Calculated properties

Crystal & Symmetry & Method & Remark & ΔH_f [eV per atom] & expt. \\
\hline
hexagonal tungstic oxide & P6_3/mcm, No. 193 & AM05 & doubtful: it includes the strain energy of another functional's geometry & -2.16 & WO3 (P21/c): formation enthalpy = -195.7 kcal/mol (298 K) \\
SrAsH & P2_1/m, No. 11 & r2SCAN+D3(BJ)+SOC & doubtful: it includes the strain energy of another functional's geometry & -0.90 & - \\
ordered Sn0.6Si0.1Ge0.3 & Imm2, No. 44 & r2SCAN meta-GGA & - & 0.07 & - \\
SrB2C2 & I4/mcm, No. 140 & HSE06 hybrid DFT & - & -0.33 & - \\